Computed values

Crystal & Space group & System & Theory & Result \\
\hline
Ta2PtS4Se2 & - & Cl on the Se site (Cl_Se) in a sheet, 1 of 10 replaced & r²SCAN & E_vac − EF 5.24 eV \\
(001)-oriented CuNiZr2 surface & No. 11 & 17.8 Å thick film & HSE06 & calculated band gap 0.00 eV \\
Ni6SnMn & No. 225 & - & r²SCAN & mass per unit volume 9.118 g/cc; mean nearest-neighbour (NN) spacing 2.568 Å; lattice parameter a 7.262 Å; average nearest-neighbor distance around Mn (CN = 12) 2.568 Å; average nearest-neighbor distance around Sn (CN = 12) 2.568 Å \\
(100)-oriented Ni8Pt surface & No. 139 & 7.5 Å thick film & HSEsol & calculated band gap 0.00 eV \\